Simulation summary

NiCu (001) (space group C2/m), 4.2 Å film; r2SCAN+rVV10; work function φ 4.73 eV
Ga4AlP5 (space group Imm2); GFN1-xTB (tight binding); compression modulus 69 GPa